Computed values

Within r²SCAN, a Σ13(320) Cu grain boundary with C at interstitial site 1, O at interstitial site 3 and substitutional C at the spacious site is found to have an excess volume per unit area of 1.54 Å and a RA product of 1.804 fΩ m².

Within PET-MAD (a learned potential), a Σ27(115) CSL boundary in Cu (form II) is found to have an excess volume per unit area of 0.329 Å.

a Σ7(123) tungsten grain boundary containing an interstitial carbon impurity at site 1 was studied in r²SCAN, where its excess volume per unit area equals 0.432 Å and its RA product equals 1.700 fΩ m².

the C-doped Ru (20-23) GB (interstitial site 1) was studied in r²SCAN, where its excess volume per unit area equals 0.363 Å and its RA product equals 0.6762 fΩ m².